With HSE06 hybrid DFT, we obtain for a nearest-neighbor C_{Si}–F_{i} pair in Si (lowest-energy configuration for each charge state) a trace of the relaxation volume tensor for q = -1, EF at the VBM of -18.5 Å3, a defect relaxation volume in charge state -1 at EF = E_CBM of -15.6 Å3, a biaxial strain coefficient of the defect formation energy ((001) plane, tensile positive), lowest value over all orientations, charge state -1, Fermi energy at the valence-band edge of 141 meV/%, a maximum dE_f/dε over defect orientations for biaxial tensile strain in the (001) plane, q = -1, EF at the VBM of 143 meV/%, a strain derivative of the defect formation energy for uniaxial stress along [110] (tensile strain positive), charge state -1, EF at the VBM, minimum over defect orientations of 59 meV/% and a strain coefficient of the formation energy (tension positive) for uniaxial loading along [110] with free lateral relaxation, most positive over orientations, charge -1, Fermi level at EV of 73 meV/%.
With r2SCAN meta-GGA, we obtain for P_{i} in MgO (in the most stable geometry along its diffusion pathway) (remark: a rival form or path lies close; not checked against measurements) a trace of the relaxation volume tensor for q = +3, EF at the VBM of 31.3 Å3 and a defect relaxation volume in charge state +3 at EF = E_CBM of 60.8 Å3.
Calculations on a nearest-neighbor B_{C}–V_{C} pair in C in Fd-3m, no. 227 (in the most stable geometry along its diffusion pathway) with HSE06 hybrid DFT (remark: the same calculation in r2SCAN missed its lab check) yield a trace of the relaxation volume tensor for q = -1, EF at the VBM of 1.2 Å3 and a defect relaxation volume in charge state -1 at EF = E_CBM of 0.3 Å3.
With r2SCAN meta-GGA, we obtain for Li_{Al} in AlN (lowest-energy configuration for each charge state) (remark: not checked against measurements) a V_rel (q = 0) of 3.9 Å3, a dE_f/dε for biaxial strain in the (001) plane, tension positive, q = 0 of -112 meV/%, a rate of change of the formation energy with uniaxial-stress tensile strain along [100], q = 0, lowest value over orientations of -66 meV/% and a highest slope of formation energy vs. tensile strain among defect orientations, uniaxial stress along [100], charge 0 of -27 meV/%.
Calculations on a nearest-neighbor C_{O}–V_{O} pair in ordered Hf0.5Zr0.5O2 in Pc, no. 7 (ordered alloy, ground-state structure in each charge state) with r2SCAN meta-GGA (remark: not checked against measurements) yield a V_rel (q = 0) of 4.1 Å3, a dE_f/dε for biaxial strain in the (001) plane, tension positive, q = 0 of 15 meV/% and a strain derivative of the defect formation energy under uniaxial tension along [100], charge state 0 of 94 meV/%.
With HSE06 hybrid DFT, we obtain for Mg_{Si} in α-quartz O2Si (lowest-energy configuration for each charge state) (remark: not checked against measurements) a trace of the relaxation volume tensor for q = -2, EF at the VBM of 15.4 Å3, a defect relaxation volume in charge state -2 at EF = E_CBM of -18.2 Å3, a ∂E^f/∂ε_biax, (001) plane, tensile ε > 0, q = -2, EF = VBM of -72 meV/%, a strain derivative of the defect formation energy for uniaxial stress along [100] (tensile strain positive), charge state -2, EF at the VBM, minimum over defect orientations of -52 meV/% and a strain coefficient of the formation energy (tension positive) for uniaxial loading along [100] with free lateral relaxation, most positive over orientations, charge -2, Fermi level at EV of 0 meV/%.
Calculations on V_{O} in monoclinic HfO2 (lowest-energy configuration for each charge state) with r2SCAN meta-GGA (remark: not checked against measurements) yield a trace of the relaxation volume tensor for q = +2, EF at the VBM of -0.2 Å3, a defect relaxation volume in charge state +2 at EF = E_CBM of 1.6 Å3, a ∂E^f/∂ε_biax, (001) plane, tensile ε > 0, q = +2, EF = VBM of 31 meV/% and a slope of defect formation energy vs. tensile strain, uniaxial stress along [100], charge +2, Fermi level at the valence band edge of 47 meV/%.
With RPBE, we obtain for Pt on Al's site in theta-CuAl2 in I4/mcm (remark: not checked against measurements) a relaxation volume ΔV_rel of -2.9 Å3, a slope of the defect formation energy versus biaxial strain in the (001) plane (tensile positive) of -34 meV/% and a strain coefficient of the formation energy for uniaxial stress along [100], tension positive of -11 meV/%.